Calculated properties

Formula & System & Functional & Remark & Result \\
\hline
elementary step Al(CH$_3$)$_2$Cl* → Al(CH$_3$)$_2$* + Cl* on the Al-terminated (110) surface of γ-TiAl & - & harmonic transition-state theory on rev-vdW-DF2 & this method missed its lab check on barriers & log10 k$_f$(200 °C) in s⁻¹ 10.2; log10 k$_f$(300 °C) in s⁻¹ 10.9; log10 k$_f$(400 °C) in s⁻¹ 11.2; common logarithm of the reaction probability per molecule striking the surface from the gas at 300 °C 0.0 \\
amorphous In-Ga-Zn oxide (In:Ga:Zn = 3:1:1) & O atom (of a hydroxyl; neighbours In at 2.20 Å (which has 5 O), In at 2.26 Å (5 O), In at 2.36 Å (4 O); H at 0.972 Å; 0.97 Å from the defect) at an O vacancy holding two H (charge +2; as one H on metal and a hydroxyl; the missing O was bonded to 2 In and 2 Zn; nearest metals In at 2.0 Å, Zn at 2.2 Å, In at 2.4 Å, Zn at 2.7 Å and Zn at 3.1 Å) & r2SCAN ΔSCF & a learned potential made the glass; without the cell's charged background, about 0.2 eV higher per unit of positive charge & O 1s chemical shift in binding energy, referenced to the average of all O sites in the defect-free film 1.99 eV \\